Calculated properties

1. Ru₄HgPb₃O₁₄ (R3̄m): DFT (PBEsol) formation energy per atom -1.07 eV/atom
2. V₅Ta₅Rb₆O₂₈ (Pm): DFT (r2SCAN) formation energy per atom -2.75 eV/atom
3. ZnCdMgF₆ (P4₂nm): DFT (r2SCAN) formation energy per atom -2.94 eV/atom
4. Cu₄K₃RbSe₄ (P3̄m1): optB86b-vdW formation energy per atom -0.71 eV/atom
5. Fe₁₁TiP₈O₃₂ (P1̄): r²SCAN+U formation energy per atom -2.20 eV/atom
6. Cs₉SbTe₃ (P4/mmm): r²SCAN+rVV10 formation energy per atom -1.01 eV/atom
7. Mn₂SrO₈ (Fddd): r²SCAN+U formation energy per atom -1.43 eV/atom
8. Li6AcSb3 (Immm): r²SCAN+rVV10 formation energy per atom -0.76 eV/atom
9. NbBa₃K₃O₇ (R3): hybrid DFT (HSE06) formation energy per atom -2.31 eV/atom
10. La6GeTe5 (P-3m1): rev-vdW-DF2 formation energy per atom -1.51 eV/atom
11. CoAlB (Cmcm): DFT (r2SCAN) formation energy per atom -0.17 eV/atom
12. TaRh3Al2 (P4/mmm): DFT (r2SCAN) formation energy per atom -0.97 eV/atom
13. arsenic(V) oxide (As₂O₅) (C2/c): r²SCAN+rVV10 formation energy per atom -1.24 eV/atom; vs measured: As2O5 (P212121): formation enthalpy = -217.9 kcal/mol (291 K)
14. HfCaAs₂ (R3̄m): DFT (r2SCAN) formation energy per atom -1.36 eV/atom
15. V₅S₉ (P3̄m1): DFT (r2SCAN) formation energy per atom -1.09 eV/atom
16. stannous tungstate (SnWO₄) (P2₁3): DFT (PBEsol) formation energy per atom -1.89 eV/atom; vs measured: SnWO4 (phase not stated): formation enthalpy = -1163 kJ/mol, or -2.009 eV/atom (298 K)